crystal; case; method; remark; result
isolated system of one neutral phosphorus atom and one neutral lead atom; lowest electronic state found, relative to the separate atoms; scalar-relativistic ωB97M-V; not checked against measurements; "interaction energy ΔE_int at 0.3 Å 7294.5 eV; interaction energy ΔE_int at 0.35 Å 4932.4 eV; interaction energy ΔE_int at 0.4 Å 3444.6 eV; interaction energy ΔE_int at 0.45 Å 2458.1 eV; interaction energy ΔE_int at 0.5 Å 1793.2 eV; interaction energy ΔE_int at 0.6 Å 1018.7 eV"
isolated system of one neutral strontium atom and one neutral mercury atom; lowest electronic state found, relative to the separate atoms; scalar-relativistic PBE0; not checked against measurements; "interaction energy ΔE_int at 2.4 Å 2.330 eV; interaction energy ΔE_int at 2.6 Å 1.232 eV; interaction energy ΔE_int at 2.8 Å 0.606 eV; interaction energy ΔE_int at 3 Å 0.256 eV; interaction energy ΔE_int at 3.25 Å 0.035 eV; interaction energy ΔE_int at 3.5 Å -0.058 eV"